Q: What does LAK give for KScHf₂O₆ (#25)?
A: The calculated band gap is 4.18 eV.

Task: estimate the rSCAN result for a two-dimensional structure of Sn₃PbO₄ (-1.6% uniaxial strain in its plane, at right angles to a shortest lattice vector).
Answer: calculated band gap 2.99 eV

Q: What does PBEsol give for zinc-blende Si₀.₅Ge₀.₅?
A: The calculated band gap is 0.46 eV.
As measured, Si0.5Ge0.5 (alloy, amorphous) has an optical gap of 1.43 eV (film, hydrogenated a-Si,Ge:H, about 50 at.% Ge, magnetron sputtered, Tauc plot).

Q: What does PBEsol give for CdZnC₄N₄S₄ (#82) (-2.4% biaxial strain in the (001) plane)?
A: The calculated band gap is 3.61 eV.

Task: estimate the MS2 result for YAg₂ (#139).
Answer: calculated band gap 0.00 eV

Q: What does HSE06 give for SnS₂ (#227)?
A: The calculated band gap is 1.98 eV.
Experiment gives SnS2 (P-3m1) a band gap of 2.1 eV (n-type).

Task: estimate the PBEsol+D3(BJ) result for rock-salt CdS (Fm-3m) (started as Pmmn) (remark: doubtful: the gap is so narrow that the bands may be crossed or inverted).
Answer: calculated band gap 0.07 eV
In the lab, CdS (wurtzite, zincblende) shows a band gap of 2.42 eV (300 K, direct).

Q: What does r2SCAN+D3(BJ)-ATM give for ordered Ta₀.₂₅Nb₀.₇₅P (#5) (-1.5% biaxial strain in the (001) plane)?
A: The calculated band gap is 0.00 eV.

Task: estimate the B3LYP result for MoSeTe (#187) (-2% biaxial strain in the (0001) plane).
Answer: calculated band gap 1.34 eV

Q: What does LDA give for In₃TeSeS (#8) (at 1.5 GPa)?
A: The calculated band gap is 0.24 eV.

Q: What does HSE06@PBE give for SnGeSi6O16 (C2) (+2% biaxial strain in the (010) plane)?
A: The calculated band gap is 5.83 eV.

Q: What does PBEsol give for Y₃ScCu₄ (#229)?
A: The calculated band gap is 0.00 eV.

Q: What does r2SCAN give for CdO (Fm-3m) (at 4 GPa) (remark: doubtful: the gap is so narrow that the bands may be crossed or inverted)?
A: The calculated band gap is 0.09 eV.
When CdO (Fm-3m) at ambient pressure is measured, the optical gap is 2.5 eV.

Q: What does PBE+SOC give for Cs (#229)?
A: The calculated band gap is 0.00 eV.
Experiment gives it a band gap of 0 eV (bcc, a metal, no gap).

Task: estimate the HSEsol result for SnTi3O8 (P3m1).
Answer: calculated band gap 4.95 eV

Task: estimate the GW (G0W0@PBE) result for SrMgF₄ (#123).
Answer: calculated band gap 9.09 eV